DFT results

compound	symmetry	case	method	remark	result
adsorbate-free Ir(111)	-	C atom (in C2H6N; bonded to 3 H and N; one of 2 alike) of the adsorbed product of the step SiMe3* → SiMe2* + Me* (earlier: SiMe3(NMe2) dissociates at its bond to NMe2), adsorbed at an areal density of 0.98/nm²	RPBE ΔSCF on r2SCAN+rVV10 geometries	not checked against measurements; the product may have lower forms	core-level C 1s binding-energy shift (relative to C bonded to 3 H and N in gaseous SiMe3(NMe2), after adding the adsorbate-free surface's work function) -0.80 eV
Zr₂Si	I4/mcm	structure optimized with r2SCAN	HSE	-	product ρλ of resistivity and mean free path (constant mean free path, along a) 31.5 ×10⁻¹⁶ Ω m²; product ρλ of resistivity and mean free path (constant mean free path, along c) 11.8 ×10⁻¹⁶ Ω m²; product ρλ of resistivity and mean free path (constant mean free path, from the conductivity's mean over directions) 20.3 ×10⁻¹⁶ Ω m²